{"compound": "hafnium zirconium silicide (HfZr3Si4)", "space_group": "Pm, no. 6", "method": "DFT-PBE", "E_f [eV per atom]": -0.94}
{"compound": "Tl8C4Te2SeS", "space_group": "R3m", "system": "+2% biaxial strain in the (11-20) plane", "method": "PET-OMat-S+D3(BJ) (machine-learned potential)", "average volume per atom [Å³ per atom]": 25.8}